- Sc4BiSb3 (Cmmm): HSE06 average volume per atom 25.7 Å3/atom
- Ti6TaMoGe4 (C2/m): PET-OMat-S (machine-learned potential) frequency of the lowest Γ-point optical mode (negative values denote imaginary frequencies) 94.32 cm^-1
- AlIrF6 (R-3, #148): LDA average volume per atom 10.5 Å3/atom
- Ta2Nb3VN6 (P-6m2, #187): PBEsol density of states within about 0.4 eV of the Fermi energy 0.275 states/eV per atom, polycrystalline shear modulus in the Voigt-Reuss-Hill approximation 205.5 GPa, VRH-averaged elastic modulus E 514.5 GPa, C11 628.4 GPa, C12 216.2 GPa, C13 189.1 GPa
- CdIn2SiAs2P2 (Fmm2, #42): PET-OMAD-S (machine-learned potential) K0 65 GPa
- ScAl2CNO (R-3m, #166): HSE06 ΔEf -1.74 eV atom⁻¹
- SrPdTe (P-6m2, #187): rev-vdW-DF2 density of states within about 0.2 eV of the Fermi energy 0.182 states/eV per atom, ⟨vF⟩ 3.881 10⁵ m/s, polycrystalline shear modulus in the Voigt-Reuss-Hill approximation 21.98 GPa, VRH-averaged elastic modulus E 58.37 GPa, C11 109.7 GPa, C12 74.86 GPa
- In5GaAs2P4 (C2, #5): PET-OMAD-S (machine-learned potential) (remark: without LO-TO splitting) ω_max(Γ) 336 cm^-1
- ScNiCoIn (F-43m), on the lattice of ScIrCoIn: r2SCAN frequency of the lowest Γ-point optical mode (negative values denote imaginary frequencies) 147.2 cm^-1
- LiAu2BiCl6 (R-3, #148): HLE16 calculated lowest direct bandgap 3.588 eV
- LaY3Ag2 (P4/mmm, #123): r2SCAN density of states within about 0.4 eV of the Fermi energy 1.047 states/eV per atom
- GeMo3C3Sn (Amm2, #38): BEEF-vdW density of states within about 0.2 eV of the Fermi energy 0.378 states/eV per atom
- In6N2P2SbAs (P1, #1): PBEsol average volume per atom 23.2 Å3/atom
- Zr2TiS3H3Cl3 (Cm): r²SCAN+D3(BJ) calculated bandgap energy 1.74 eV
- Gd3ScO (Pm-3m): r2SCAN (remark: not the ground state) net spin moment 4.92 μB per atom
- GaAl5N6 (P31m, #157): HSE06 average electron effective mass 0.30 m₀